Simulation summary

| formula | symmetry | case | method | remark | result |
|---|---|---|---|---|---|
| Cr-substituted wurtzite GaN (4.17% cation-site substitution) | - | fully relaxed, single Ga$_{46}$Cr$_2$N$_{48}$ SQS | r2SCAN+rVV10 | - | Ga effective coordination number 4.0; mean bond length around Ga 1.944 Å; Cr effective coordination number 4.0; mean bond length around Cr 1.966 Å; N effective coordination number 4.0; mean bond length around N 1.945 Å |
| α-cristobalite SiO$_2$(101) surface with 4.9 single silanol groups per nm² | - | band of the O-H stretch of weakly hydrogen-bonded OH bonded to Mg and Si (one mode per cell) at the reacting site after the step Mg-O-H* + HfCl4 → Mg-O-HfCl3* + HCl (earlier: MgCp2 binds at O-H and loses Cp as CpH, then H2O replaces the grafted group's Cp with OH, releasing CpH), computational cell 1.6 nm² in area | r2SCAN+rVV10 | such values missed their lab check in r2SCAN+rVV10; the product may have lower forms | vibrational frequency in the harmonic approximation 3589 1/cm; harmonic frequency with H replaced by D 2613 1/cm |
| migration of Cu along a Σ3 [1-10](112) symmetric tilt grain boundary in fcc-Rh | - | - | RPBE | the same calculation in r2SCAN missed its lab check | Cu_Rh–V_Rh pair migration barrier along [1-10] 0.82 eV; Cu_Rh–V_Rh pair migration barrier along [11-1] 0.90 eV; E$_m$^[1-10] (Cu interstitial/interstitialcy) 0.80 eV; E$_m$^[11-1] (Cu interstitial/interstitialcy) 1.28 eV |
| anatase titanium dioxide | #141 | $\mathrm{Y_{Ti}}$ center, 0 charge state, S = 1/2, near-C2v symmetry | PBEsol on HSE06 geometries | a lower, rearranged state exists | total oxygen spin population 1.05 electrons; total titanium spin population -0.05 electrons; total yttrium spin population 0.00 electrons |
| interstitial C at the Si-terminated NiSi$_2$(111)/N-terminated TiN(111) coincidence interface | - | one solute per 0.88 nm² of interface, lattice-matched at 7:12 surface cells with a 10.9° twist, mismatch strain of -2.8% and -2.8% taken up by TiN | DFT (r2SCAN) | not checked against measurements; an idealized interface, with no sites tried inside the TiN; the conductor would break within itself first; the fracture surfaces are metastable | free-surface segregation energy from an interstitial site in bulk NiSi$_2$ (negative if bound), solute on the TiN fracture surface -3.35 eV |
| bixbyite indium(III) oxide | #206 | $\mathrm{Br_{O}}$ center, net magnetization 1 μB (q = +2), 0 μB (q = +1) | DFT (r2SCAN) | one charge would lose its carrier to a band; from an extrapolated curve; such values missed their lab check | Franck–Condon shift d$_{FC}$ in charge state +2, from the geometry of charge state +1 0.75 eV; Huang–Rhys factor in charge state +2, starting from the geometry of charge state +1 37 |
| surface-hydroxylated m-ZrO$_2$(-111) (4.5 OH_br/nm²) | - | N atom (in C4H12HfN2; bonded to 2 C and Hf, and to Zr of the surface) of the adsorbed product of the step O-H* + O-Hf(NMe2)3* → (O)2Hf(NMe2)2* + HNMe2 (earlier: Hf(NMe2)4 binds at O-H and loses NMe2 as HNMe2), θ = 0.75 nm⁻² | HSE06 ΔSCF on r2SCAN+rVV10 geometries | not checked against measurements; the product may have lower forms | N 1s BE shift from N attached to 2 C and one Hf in TDMAHf vapor -0.33 eV |
| HZO (HfZrO$_4$) | #7 | ($\mathrm{Ga_{Hf}}$–$\mathrm{V_{O}}$) defect complex, polar orthorhombic phase, Hf and Zr in alternate (001) planes, charge -3, on the O site with 2 Hf at 2.04 to 2.14 Å and 1 Zr at 2.17 Å, atom: Hf with 6 O at 2.06 to 2.40 Å and 1 Ga at 2.81 Å, 2.1 Å from the defect | r2SCAN ΔSCF | such values missed their lab check, which had only other elements; the frozen core may make Hf's shifts 10 to 20% too large | Hf 4f core-level shift (CLS) referenced to the ideal bulk crystal -1.43 eV; initial-state term of ΔE$_B$(Hf 4f) (defective minus perfect crystal) -0.64 eV; core-hole screening component of the hafnium 4f XPS chemical shift vs. the defect-free crystal -0.79 eV |